## RbNa2TaSe4 (1 0 0) in I-42m, 7.5 Å thick film
r²SCAN results
conduction band minimum below the vacuum level: 3.5 eV

## ordered In0.5Ga0.5P0.75As0.25 in Amm2, neutral antisite P on the In sublattice, supercell size: 32 atoms, reference: pure elements
r²SCAN+D3(BJ)-ATM results
formation enthalpy: 2.6 eV

## In2PSb in P-1, neutral P-on-In antisite (next to 1 P and 4 Sb), 36-atom cell, from the pure elements
PET-OMAD-S (machine-learned potential) results
formation enthalpy: 0.3 eV

## Ca3Pd2In3Ge (10-10) in P-62m, 6.6 Å thick film
r²SCAN+D3(BJ)-ATM results
remark: doubtful
DOS within ~0.2 eV of EF: 0.478 states/eV per atom

## Ba3ScBi2O9 in P-3m1, Sb dopant on a Bi site, sublattice concentration 1/4
r²SCAN results
DOS within ~0.4 eV of EF: 0.113 states/eV per atom

## Sc6FeZn5 in C2/m, Y dopant on a Sc site (next to 1 Fe, 6 Sc and 7 Zn), sublattice concentration 1/12
vdW-DF3-opt1 results
DOS within ~0.4 eV of EF: 0.708 states/eV per atom

## TaW3MoN5 in P3m1
GAM results
DOS within ~0.4 eV of EF: 0.475 states/eV per atom

## Ca5MgS6 in C2/m, (010) surface, 11.8 Å film
GGA-PBEsol results
conduction band minimum below the vacuum level: 2.2 eV

## SrRhZn, thin film exposing the (100) face, ≈9-Å-thick layer with the outermost Rh substituted by Co, indices in the ordered crystal's lattice basis
r²SCAN results
computed band-gap energy: 0.0 eV

## ordered ZrIn0.5Al0.5 in Pmmm
SG4 results
frequency of the lowest Γ-point optical mode (negative values denote imaginary frequencies): 102.5 1/cm

## AgIn4AlTe8 in P-42m, Bi dopant on a Te site (next to 1 Ag and 2 In), sublattice concentration 1/16
DD-RSH-CAM results
max. atomic spin moment ms: 0.344 μB

## LaTlSSe in R3m
GGA-PBEsol results
conduction-band effective mass: 0.94 m0

## Sr3Ag2Ga7 in C2/m
GGA-PBEsol results
DOS within ~0.4 eV of EF: 0.381 states/eV per atom

## La4PdPSe2 in P2/m
GGA-PBEsol results
DOS within ~0.4 eV of EF: 0.651 states/eV per atom
GH: 31.33 GPa
Hill-averaged Young's modulus: 82.31 GPa
maximum zone-centre vibrational frequency of the computational cell: 251.6 1/cm
Hill-averaged Poisson ratio: 0.314
longitudinal acoustic velocity (polycrystalline average): 4.209 km/s

## SbAlTe3 in P21/m, (010) surface, 8.1 Å film
SCAN results
computed minimum direct band gap: 1.325 eV

## ZrCr2Al4 in I4/mmm, neutral Al-on-Cr antisite, 28-atom cell
GGA-PBEsol results
DOS within ~0.4 eV of EF: 0.677 states/eV per atom

## La3Au3Sb4 in I-43d, Zn dopant on an Au site, sublattice concentration 1/12
HSE results
remark: doubtful: it includes the strain energy of another functional's geometry
substitution energy: 1.3 eV

## SrMgGa4 (10-10) in P6/mmm, 11.8 Å thick film
GGA-PBEsol results
remark: doubtful
DOS within ~0.2 eV of EF: 0.395 states/eV per atom

## MgTl2SiTe4 in I-42m
PET-OMat-S (machine-learned potential) results
GH: 8.98 GPa
Hill-averaged Young's modulus: 23.41 GPa
single-crystal elastic constant C11: 28.85 GPa
single-crystal elastic constant C12: 13.51 GPa
single-crystal elastic constant C13: 12.51 GPa
single-crystal elastic constant C33: 47.50 GPa

## TaVB3 (0 0 1) in Cmcm, 9.1 Å thick film
optB88-vdW results
DOS within ~0.2 eV of EF: 0.311 states/eV per atom

## Y2FeAl5Ga in I4mm
MACE-MPA-0 (machine-learned potential) results
ΔEf: -0.5 eV per atom

## SrYSb in I4/mmm
WC results
DOS within ~0.4 eV of EF: 1.020 states/eV per atom

## VMo2CrN4 (11-20) in P3m1, 6.9 Å thick film
HSE results
electron work function: 4.2 eV

## thorium nitride fluoride (10-10) in R-3m, 3.4 Å thick film
HSE results
ionization potential: 5.4 eV

## UCoP2 in P4/nmm
PBEsol+SOC results
DOS within ~0.2 eV of EF: 1.663 states/eV per atom
max. atomic spin moment ms: 0.958 μB
max. abs. orbital moment on a single atom: 1.137 μB

## TlCrC2O6 in R-3, neutral O monovacancy, 30 atoms/cell
PBEsol+DMFT results
long-time d-shell moment in the paramagnet (maximum over sites): 3.081 μB
largest instantaneous d-electron local moment: 3.237 μB

## Hf3FeRh2 in P4/mmm
GGA-PBEsol results
lattice constant a: 3.193 Å
cell parameter along the c axis: 9.578 Å

## In2Ga3P2Sb3 in Cm, (010) surface, 6.4 Å film
r²SCAN results
conduction band minimum below the vacuum level: 4.6 eV

## Ir3Ni, thin film exposing the (100) face, film thickness ~8 Å
DFT-LDA results
DOS within ~0.2 eV of EF: 1.587 states/eV per atom

## YSc6GaN8 in Pmm2, neutral Sc monovacancy (site 5 of 6), 32 atoms/cell
r²SCAN+D3(BJ) results
remark: doubtful: the moment doesn't fit the electron count, so bands are partly filled on this k-mesh
net spin magnetization integrated over the cell: 2.251 μB
max. atomic spin moment ms: 0.433 μB

## Mg3RhAg2 in P-3m1
MACE-MPA-0 (machine-learned potential) results
ΔEf: -0.3 eV per atom

## Mo2V2S5Se3 in P1, In substituting for Mo (next to 3 S and 3 Se), 1 in 4
rVV10 results
remark: doubtful
net spin magnetization integrated over the cell: 1.265 μB